First-principles data

We ran DD-PBE0 on HSE06 geometries on the La-vacancy pair (LaAl–VO) in alpha-Al₂O₃ (charge +1, spin 1/2, about C1 symmetry, nucleus: Al with 5 O at 1.78 to 2.00 Å, 2.94 Å from the atom with the most spin) (remark: the isotropic part lacks core polarization) and found that its a_iso(²⁷Al) is 81.9 MHz and its ²⁷Al anisotropic hyperfine constant b (A∥ = a + 2b) is 10.6 MHz.